Calculated properties

Within PBEsol on r2SCAN geometries, Ni in solid solution in Au (Fm3̄m) (remark: the same calculation in r2SCAN missed its lab check on differences between solutes) is found to have an equilibrium activation energy of diffusion by vacancies, from its most stable site of 1.56 eV.

Within optB86b-vdW on r2SCAN geometries, dissolved Cd in W (Pm-3n) (remark: the same calculation in r2SCAN missed its lab check on differences between solutes) is found to have an equilibrium activation energy of diffusion by vacancies, from its most stable site of 6.07 eV.

Dissolved Si in Al (Fm-3m) was studied in optB86b-vdW on r2SCAN geometries (remark: the same calculation in r2SCAN missed its lab check on differences between solutes), where its equilibrium activation energy of diffusion by vacancies, from its most stable site equals 0.96 eV.

Within PBEsol on r2SCAN geometries, Ca in solid solution in Ag (Fm3̄m) (remark: the same calculation in r2SCAN missed its lab check on differences between solutes) is found to have an equilibrium activation energy of diffusion by vacancies, from its most stable site of 1.48 eV.